Computed values

rev-vdW-DF2 run on surface reaction SiH2Cl2(ads) → SiH2Cl(ads) + Cl(ads) on Ni/Si-terminated NiSi(111) initially covered with PF3 at 2.6 per nm², slab cell with a surface area of 1.16 nm² (remark: the saddle is mainly another motion than the bond's breaking) finished: Si-Cl distance in the transition state (breaking bond) = 2.07 Å, magnitude of the transition state's imaginary frequency (rigid slab) = 127 cm-1, net Bader charge on the adsorbate in the transition state = -0.05 e, zero-point correction to the forward barrier = -0.03 eV